{"formula": "amorphous InGaZnO4 of low density (5.24 g/cm³)", "case": "O atom (bonded to 2 Ga and 1 Zn; 3.35 Å from the defect) at an O vacancy holding one H (charge +1; as H on metal; the missing O was bonded to 2 In and 1 Zn; nearest metals In at 2.0 Å, In at 2.1 Å, Zn at 2.2 Å, Zn at 3.1 Å and Ga at 3.2 Å)", "xc": "DFT (r2SCAN)", "remark": "such values missed their lab check; a learned potential made the glass", "quadrupole coupling C_Q of ¹⁷O [MHz]": 4.88, "field-gradient asymmetry η": 0.79}